DFT results

According to PBEsol, perovskite SrTiO3:Y,Al (1 Y_Sr + 1 Al_Ti per 8 f.u.) (one quasi-random cell, stress-free, space group P1, pseudocubic axes a ≤ b ≤ c, single domain at 0 K and fixed strain) (remark: the same calculation in r2SCAN+rVV10 missed its lab check; the cell is polar, so this may be a frozen ferroelectric's response; omits the quantum motion that keeps real SrTiO3 non-polar) has an effective dielectric constant along the a axis over a ±1 MV/cm field range of 142, a change in a-axis polarization from 0 to 1 MV/cm for the field polarity with the smaller response of 9.36 μC/cm2, a volumetric energy density on charging to 1 MV cm⁻¹ in the dielectrically stiffer sense along a of 4.02 J/cm³, a ΔP_a at E = 1 MV/cm (softer polarity) of 15.56 μC/cm2 and an energy-storage density W at E = 1 MV/cm (E ∥ a, softer sense) of 5.84 J/cm³.

According to r2SCAN, a Ga atom (bonded to 4 O at 1.82 to 1.90 Å) in a-InGaZnO4 model prepared by cooling at 3 K/ps (defect-free, quenched sample 2) (remark: such values missed their lab check; a learned potential made the glass; the sign means little, as η is near 1) has a gallium-71 quadrupolar coupling C_Q of -17.2 MHz and an electric field gradient asymmetry parameter of 0.99.

At the r2SCAN level, an O atom (bonded to 1 In, 1 Ga and 1 Zn; 2.56 Å from the defect) at an O vacancy holding two H (charge 0; as two H on metals; the missing O was bonded to 1 In, 1 Ga and 2 Zn; nearest metals Zn at 1.7 Å, Ga at 1.9 Å, Zn at 2.3 Å, In at 2.4 Å and Zn at 3.5 Å) in amorphous InGaZnO_x (In/Ga/Zn molar ratio 1/3/2) (remark: such values missed their lab check; a learned potential made the glass) shows a ¹⁷O quadrupole coupling constant (C_Q) of 5.49 MHz and an electric field gradient asymmetry parameter of 0.63.

At the ωB97M-V//ωB97X-D3(BJ) level, the gas-phase dissociative ionization e⁻ + ZrCl3(NEt2) → ZrCl3 + NEt2⁺ (rearranged) + 2 e⁻ (remark: not checked against measurements) shows a 0 K thermochemical threshold energy of 8.93 eV.

According to RPA@PBEsol//r2SCAN+rVV10, SiCl4 on a suspended single layer of WSe2 (coverage 0.66 per nm², intact) (remark: not checked against measurements) has an adsorption energy (negative if bound) of -0.33 eV.

At the HSE06 level, a substitutional O impurity at the Se site in cristobalite-like germanium(IV) selenide (I-42d) (remark: a charge may not be stable; the carriers may be the host's own; the host's gap may be too narrow) shows a (0/-2) CTL above the VBM of 2.28 eV and a (0/-2) CTL below the CBM of 0.20 eV.

According to r2SCAN ΔSCF on r2SCAN+rVV10 geometries, an N atom (in C11H24HfN3; bonded to 2 C and Hf; N-C 1.44 to 1.45 Å, N-Hf 2.04 Å) of reacted HfCp(NMe2)3 (turned into C11H24HfN3 (with H from the slab, on O)) on OH-terminated m-ZrO2(-111) (4.5 bridging OH nm⁻²) (coverage 0.75 per nm²) (remark: its lab check passed, but had no case like this; other products may be lower) has a N 1s BE (vs. E_vac of the adsorbate-free surface, one-point calibration to experiment) of 402.43 eV.

According to LDA, Zn-doped monoclinic Hf0.5Zr0.5O2 (P21/c) with Zn on 9.38% of cation sites and charge-compensating vacancies on 4.69% of O sites (stress-free, one quasi-random Zr15Hf14Zn3O61 cell) (remark: not checked against measurements) has a mean optical dielectric constant of 4.99.